First-principles data

compound & system & functional & remark & result \\
\hline
interstitial H near the interface of SiO$_{2}$ with the ±c faces of 4H-SiC & 2.4 Å into the 4H-SiC from interface 2, the C face, (000-1), of 4H-SiC against SiO2, bonded to 1 C + 1 Si at charge +1, bonded to 1 C at charge -1 & DFT-r2SCAN & one site in one model; the same calculation in HSE06 missed its lab check & effective correlation energy U (negative for negative-U behavior), charge state 0 1.85 eV \\
oxygen interstitial (O_i) in amorphous Ga-Zn oxide with Ga:Zn = 2:1 & at a site where it rests at charge 0 as a peroxide ion, with O bonded to Ga at 1.85 Å, Ga at 1.97 Å, and O bonded to Zn at 2.03 Å, Ga at 2.13 Å & DD-PBE0 & a learned potential made the glass; not checked against measurements, and a related check on crystals missed; a single hole may be bound too weakly; one site in one model & correlation energy U -2.02 eV \\
oxygen interstitial (O_i) in amorphous Ga-Zn oxide with Ga:Zn = 1:5 & at a site where it rests at charge 0 as a peroxide ion, with O bonded to Zn at 1.93 Å, Zn at 2.08 Å, and O bonded to Zn at 1.94 Å, Zn at 1.98 Å & DD-PBE0 & a learned potential made the glass; not checked against measurements, and a related check on crystals missed; a single hole may be bound too weakly; one site in one model; includes a lasting rearrangement of the glass; a lower form of another sort isn't counted & correlation energy U -1.46 eV \\
an O vacancy near the interface of amorphous SiO2 on amorphous InGaZnO4 (model 2) & 1.8 Å into the amorphous SiO2 from interface 2, at a site bonded to 1 In + 1 Si & DFT-r2SCAN & one site in one model; not converged with the cell's size; the same calculation in HSE06 missed its lab check & effective correlation energy U (negative for negative-U behavior), charge state +1 -0.98 eV \\
N_O in amorphous In-Zn oxide (In:Zn = 1:1) & mean over sites & DFT-r2SCAN & a learned potential made the glass; not checked against measurements, and a related check on crystals missed; a single hole may be bound too weakly & correlation energy U 0.28 eV \\
interstitial H near the interface of amorphous HfO2 on amorphous InGa3Zn2O8 & 6.0 Å into the amorphous HfO2 from interface 2, bonded to 1 O at charge +1, bonded to 2 Hf at charge -1 & DFT-r2SCAN & one site in one model; not converged with the cell's size; the same calculation in HSE06 missed its lab check & effective correlation energy U (negative for negative-U behavior), charge state 0 -3.56 eV \\
N_O in amorphous In-Ga oxide (In:Ga = 1:5) & at an O site originally bonded to Ga at 1.85 Å, Ga at 1.90 Å, Ga at 1.91 Å & DFT-HSE06 & a learned potential made the glass; not checked against measurements, and a related check on crystals missed; a single hole may be bound too weakly; one site in one model & correlation energy U -0.54 eV \\
self-trapped holes (peroxide, charge state +2) in amorphous Ga-Zn-O (Ga:Zn = 5:1) & on atoms within a few Å of an O site at the top of the valence band, originally bonded to Ga at 1.81 Å, Zn at 1.88 Å, Zn at 1.96 Å & DFT-r2SCAN & a learned potential made the glass; not checked against measurements, and a related check on crystals missed; a single hole may be bound too weakly; one site in one model; the holes would rather be in the valence band & correlation energy U 0.50 eV \\
an O vacancy near the interface of Si4O5N2 on Si(001) & 4.3 Å into the amorphous Si4O5N2 from interface 1, at a site bonded to 2 Si & DFT-r2SCAN & one site in one model; the same calculation in HSE06 missed its lab check & effective correlation energy U (negative for negative-U behavior), charge state +1 -1.96 eV \\
H_i near the interfaces of the Hf$_{0.5}$Zr$_{0.5}$O$_{2}$/SiO$_{2}$/Si(001) stack & 1.5 Å into the amorphous Hf0.5Zr0.5O2 from interface 3, the second interface of SiO2 with Hf0.5Zr0.5O2, bonded to 1 O at charge +1, bonded to 1 Hf at charge -1 & TASK & one site in one model; the same calculation in HSE06 missed its lab check & effective correlation energy U (negative for negative-U behavior), charge state 0 -3.25 eV \\
interstitial O in amorphous In-Ga-Zn oxide (In:Ga:Zn = 1:3:6) & at a site where it rests at charge 0 as a peroxide ion, with O bonded to Zn at 1.92 Å, Zn at 1.95 Å, Zn at 2.24 Å, and O bonded to Zn at 1.98 Å, Zn at 2.10 Å & DFT-HSE06 & a learned potential made the glass; not checked against measurements, and a related check on crystals missed; a single hole may be bound too weakly; one site in one model; includes a lasting rearrangement of the glass & correlation energy U -0.92 eV \\
interstitial H in the Si$_{3}$N$_{4}$/Si(001) interface region & 1.3 Å into the amorphous Si3N4 from interface 2, bonded to 1 N at charge +1, bonded to 1 Si at charge -1 & DFT-r2SCAN & one site in one model; a lower state of another sort isn't counted; the defect moves or rebonds away from this site; its depth differs with its charge; the same calculation in HSE06 missed its lab check & effective correlation energy U (negative for negative-U behavior), charge state 0 -2.66 eV \\
interstitial O in amorphous In-Ga oxide (In:Ga = 1:1) & at a site where it rests at charge 0 as a peroxide ion, with O bonded to Ga at 1.96 Å, Ga at 2.01 Å, and O bonded to Ga at 1.89 Å & DFT-r2SCAN & a learned potential made the glass; not checked against measurements, and a related check on crystals missed; a single hole may be bound too weakly; one site in one model & correlation energy U -0.19 eV \\
interstitial H near the interface of HfO2/SiO2 on Si0.5Ge0.5(001) strained to Si & 0.3 Å into the Si0.5Ge0.5 from interface 1, the upper (001) face of Si0.5Ge0.5 against SiO2, bonded to 1 Ge + 1 Si at charge +1, bonded to 1 Si at charge -1 & HISS & one site in one model; a lower state of another sort isn't counted; the same calculation in HSE06 missed its lab check & effective correlation energy U (negative for negative-U behavior), charge state 0 -0.15 eV \\
oxygen interstitial (O_i) in amorphous In-Ga oxide with In:Ga = 2:1 & at a site where it rests at charge 0 as a peroxide ion, with O bonded to In at 2.15 Å, In at 2.15 Å, and O bonded to Ga at 1.93 Å, In at 2.30 Å & DFT-r2SCAN & a learned potential made the glass; not checked against measurements, and a related check on crystals missed; a single hole may be bound too weakly; one site in one model & correlation energy U -0.72 eV \\
N_O in a-InGaZnO$_{4}$ (cooling rate 3 K/ps) & at an O site originally bonded to Ga at 1.88 Å, Zn at 2.02 Å, Zn at 2.10 Å, In at 2.29 Å & HSE06 (relaxed in HSE06) & a learned potential made the glass; not checked against measurements, and a related check on crystals missed; one site in one model; includes a lasting rearrangement of the glass & correlation energy U -0.62 eV \\
interstitial H in the SiO$_{2}$/Si(110) interface region & 0.0 Å into the Si from interface 2, bonded to 1 O at charge +1, bonded to 1 Si at charge -1 & TASK & one site in one model; its depth differs with its charge; the same calculation in HSE06 missed its lab check & effective correlation energy U (negative for negative-U behavior), charge state 0 -0.20 eV \\
interstitial O in amorphous In-Ga-Zn oxide (In:Ga:Zn = 1:4:1) & at a site where it rests at charge 0 as a peroxide ion, with O bonded to Ga at 1.84 Å, Zn at 2.04 Å, and O bonded to In at 2.22 Å, Ga at 2.28 Å & DD-PBE0 & a learned potential made the glass; not checked against measurements, and a related check on crystals missed; a single hole may be bound too weakly; one site in one model; includes a lasting rearrangement of the glass; a lower form of another sort isn't counted & correlation energy U -1.24 eV \\
near-interface N dangling bond back-bonded to three Al atoms in Al$_{2}$O$_{3}$/Al$_{0.25}$Ga$_{0.75}$N(0001) & 1.3 Å into the Al0.25Ga0.75N from interface 2, the N face, (000-1), of Al0.25Ga0.75N against Al2O3 & DFT-HSE06 & one site in one model; this method failed its lab check on Si and SiC & effective correlation energy U (negative for negative-U behavior), charge state 0 0.84 eV \\
O interstitial in amorphous In-Ga-Zn-O (In:Ga:Zn = 3:2:1) & at a site where it rests at charge 0 as a peroxide ion, with O bonded to Ga at 1.89 Å, Ga at 2.06 Å, and O bonded to Ga at 2.08 Å, In at 2.15 Å, In at 2.34 Å & HSE06 (relaxed in HSE06) & a learned potential made the glass; not checked against measurements, and a related check on crystals missed; one site in one model & correlation energy U -0.46 eV \\
V_O near the m-HfO$_{2}$(001)/a-SiO$_{2}$ interface & 1.7 Å into the monoclinic HfO2 from interface 2, at a site bonded to 3 Hf & TASK & one site in one model; the same calculation in HSE06 missed its lab check & effective correlation energy U (negative for negative-U behavior), charge state 0 1.38 eV; effective correlation energy U (negative for negative-U behavior), charge state -1 0.05 eV \\
peroxide O-O bond arising from self-trapping of holes (net charge +2) in the amorphous In$_{2}$O$_{3}$ network & on atoms within a few Å of an O site at the top of the valence band, originally bonded to In at 2.06 Å, In at 2.10 Å, In at 2.12 Å & DFT-HSE06 & a learned potential made the glass; not checked against measurements, and a related check on crystals missed; a single hole may be bound too weakly; one site in one model; includes a lasting rearrangement of the glass & correlation energy U -0.01 eV \\
self-trapped holes (peroxide, charge state +2) in amorphous In-Zn-O (In:Zn = 2:1) & on atoms within a few Å of an O site at the top of the valence band, originally bonded to Zn at 1.89 Å, Zn at 1.90 Å, Zn at 1.94 Å, Zn at 2.02 Å & HISS & a learned potential made the glass; not checked against measurements, and a related check on crystals missed; a single hole may be bound too weakly; one site in one model; includes a lasting rearrangement of the glass; a lower form of another sort isn't counted & correlation energy U -1.16 eV \\
Mo vacancy near the interface of h-BN on monolayer MoS2 & 3.1 Å into the monolayer MoS2 from interface 2, at a site bonded to 6 S & HISS & one site in one model; the carrier is trapped on other atoms nearby; not converged with the cell's size; a broken-symmetry spin state; the same calculation in HSE06 missed its lab check & effective correlation energy U (negative for negative-U behavior), charge state +1 0.42 eV; effective correlation energy U (negative for negative-U behavior), charge state 0 0.93 eV; effective correlation energy U (negative for negative-U behavior), charge state -1 0.78 eV; effective correlation energy U (negative for negative-U behavior), charge state -2 0.78 eV \\
an interstitial O2 molecule in amorphous In-Ga oxide (In:Ga = 1:2) & at a site beside a void where it rests at charge 0 as a triplet O2 molecule, with O bonded to Ga at 2.26 Å, and O bonded to no metal & HSE06 (relaxed in HSE06) & a learned potential made the glass; not checked against measurements, and a related check on crystals missed; one site in one model & correlation energy U 0.83 eV \\
interstitial-type H defect near the boundary of non-crystalline Al$_{2}$O$_{3}$ on non-crystalline SiO$_{2}$ & 2.1 Å into the amorphous Al2O3 from interface 1, bonded to 1 O at charge +1, bonded to 2 Al at charge -1 & DFT-r2SCAN & one site in one model; its depth differs with its charge; the same calculation in HSE06 missed its lab check & effective correlation energy U (negative for negative-U behavior), charge state 0 -2.66 eV \\
Ga vacancy near the interface of Al2O3 on GaN(0001) & 1.6 Å into the GaN from interface 2, the N face, (000-1), of GaN against Al2O3, at a site bonded to 4 N & HISS & one site in one model; the defect moves or rebonds away from this site; the same calculation in HSE06 missed its lab check & effective correlation energy U (negative for negative-U behavior), charge state +2 1.11 eV; effective correlation energy U (negative for negative-U behavior), charge state +1 -1.48 eV; effective correlation energy U (negative for negative-U behavior), charge state 0 0.85 eV \\
N on O's site in amorphous In-Ga-Zn oxide (In:Ga:Zn = 4:2:3) & at an O site originally bonded to In at 2.05 Å, In at 2.10 Å, In at 2.11 Å & DD-PBE0 & a learned potential made the glass; not checked against measurements, and a related check on crystals missed; a single hole may be bound too weakly; one site in one model & correlation energy U 1.04 eV \\
interstitial O in amorphous Ga2O3 & at a site where it rests at charge 0 as a peroxide ion, with O bonded to Ga at 1.93 Å, Ga at 2.05 Å, and O bonded to Ga at 1.85 Å, Ga at 2.02 Å & DD-PBE0 & a learned potential made the glass; not checked against measurements, and a related check on crystals missed; a single hole may be bound too weakly; one site in one model & correlation energy U -0.75 eV \\
SiO2 on Si0.5Ge0.5(001) strained to Si & Si dangling bond (backed by two Si and one Ge, a centre of the Pb family) near the interface, 0.9 Å into the Si0.5Ge0.5 from interface 1 & TASK & one site in one model; the same calculation in HSE06 failed its lab check on Si and SiC & effective correlation energy U (negative for negative-U behavior), charge state 0 0.65 eV \\
interstitial H near the interface of amorphous Al2O3 on β-Ga2O3(-201) & 5.3 Å into the amorphous Al2O3 from interface 1, bonded to 1 O at charge +1, bonded to 2 Al at charge -1 & TASK & one site in one model; the same calculation in HSE06 missed its lab check & effective correlation energy U (negative for negative-U behavior), charge state 0 -4.63 eV \\
an O vacancy near the interface of amorphous HfO2 on amorphous InGaZn4O7 & 2.7 Å into the amorphous InGaZn4O7 from interface 1, at a site bonded to 1 Ga + 3 Zn & DFT-HSE06 & one site in one model; includes a wider rearrangement of the stack; not converged with the cell's size; a lower structure may be missing; this method missed its lab check & effective correlation energy U (negative for negative-U behavior), charge state +1 -1.42 eV \\